Calculated properties

Q: What does r²SCAN on HSE06 geometries give for Mg on Zr's site next to N on O's site in monoclinic ZrO2 [P21/c] (charge +2, spin 1/2, on the O site with 3 Zr at a mean 2.09 Å, about C1 symmetry, nucleus: Zr with 7 O at 2.09 to 2.28 Å, 3.31 Å from the atom with the most spin)?
A: The quadrupole coupling eQVzz/h of ⁹¹Zr is -44.0 MHz and the net spin on the atom (in its Voronoi cell) is 0.011 electrons.